Computed values

r2SCAN ΔSCF gives a Zn-on-Cd substitution in zinc-blende cadmium(II) telluride (charge 0, atom: Cd with 4 Te at 2.84 to 2.85 Å, 4.6 Å from the defect) (remark: such values missed their lab check, which had only other elements) a Cd 3d binding energy shift with respect to the pristine bulk of 0.01 eV, an initial-state contribution to the Cd 3d core-level shift relative to the perfect crystal of 0.00 eV and a final-state contribution to the Cd 3d core-level shift relative to the perfect crystal of 0.01 eV.